Computed values

* Ni [Fm-3m]: PBEsol (remark: doubtful) elastic constant C12 185.2 GPa, isotropic Poisson ratio (VRH) 0.296, longitudinal wave velocity of the polycrystalline aggregate 6.319 km/s; vs experiment: C12 147.3 GPa (fcc), Poisson's ratio 0.31 (293 K), longitudinal speed of sound 5480 m/s (polycrystal, unmagnetized)